First-principles data

formula	symmetry	system	theory	remark	result	experiment
zinc-blende tantalum(III) nitride	-	-	DFT-LDA	-	density of states within about 0.2 eV of the Fermi level 0.613 states/eV per atom; mean Fermi velocity 4.116 10⁵ m/s	-
CoPd	R-3m, #166	-1% uniaxial strain along [0001]	RPBE	-	density of states within about 0.2 eV of the Fermi level 1.081 states/eV per atom; mean Fermi velocity 3.543 10⁵ m/s; spin polarisation near the Fermi level -75.41 %; largest spin moment on one atom 1.901 μB	unstrained CoPd (phase not stated): ordered moment = 2 μB (for Co, neutron diffraction)
ordered Mg0.75Cd0.25O	Pm-3m, #221	-2% biaxial strain in the (001) plane	GGA-PBEsol	without LO-TO splitting	highest zone-center phonon frequency 624 cm⁻¹	-
Ni3Al4	C2/m, #12	-	GGA-PBE	-	formation energy -0.41 eV per atom	-
BaSrZr2O6	Amm2	-1% biaxial strain in the (001) plane	GGA-PBEsol	-	volume 14.3 Å³ per atom	-
VTiTaC3	I4mm, #107	-1.6% biaxial strain in the (001) plane	GGA-PBE	-	volume 9.9 Å³ per atom	-
ordered Ga0.75Al0.25N	Pm, #6	Pm order with 42% unlike pairs	SevenNet-0 (machine-learned potential)	-	volume 11.4 Å³ per atom	-
Ta2NbMoP4	P3m1	+4.5% biaxial strain in the (0001) plane	TPSS	-	density of states within about 0.2 eV of the Fermi level 0.279 states/eV per atom	-
ordered TiSi0.625Ge0.375	Cm, #8	-	MACE-MPA-0 (machine-learned potential)	without LO-TO splitting	highest zone-center phonon frequency 392 cm⁻¹	-
Mo6O	P-31m, #162	-	WC	-	volume 14.3 Å³ per atom	-
InGa3Al2N6	P-4m2, #115	+3% biaxial strain in the (001) plane	GGA-PBE	-	energy relative to the unstrained cell 14.34 meV/atom; mean in-plane stress, positive in tension 6.172 GPa	-
Sn2CGe	Pmm2, #25	-	r2SCAN+rVV10	doubtful: it relaxed to a cell whose proportions differ from the given one's by over 8%	volume 21.1 Å³ per atom	-
InAl	Cmmm	-	DFT-LDA	-	density of states within about 0.2 eV of the Fermi level 0.406 states/eV per atom; mean Fermi velocity 14.54 10⁵ m/s	-
ordered Zn0.5Hg0.5La2Se4	I-4, #82	+2% biaxial strain in the (001) plane	GGA-PBE	-	mean electron effective mass 0.41 electron masses	-
CoNi2Al	R3m	-	PET-OMat-S (machine-learned potential)	-	formation energy -0.11 eV per atom	-
CuAl3	P4/mmm	-	r²SCAN	-	density 4.115 g/cm³; mean distance to the nearest neighbour 2.632 Å; lattice constant a 2.765 Å; lattice constant c 7.629 Å; shortest distance from Cu to another atom 2.588 Å	-